{"formula": "HfZrO4", "sg": "Pc, #7", "case": "N–Sr complex (N(O)–Sr(Hf)), polar orthorhombic phase, Hf and Zr in alternate (001) planes, charge +2, at a 3-fold site of O, C1 symmetry", "xc": "PBEsol at r2SCAN's lattice", "average distance between the defect N atom and 2 neighboring O atoms [angstrom]": 1.348}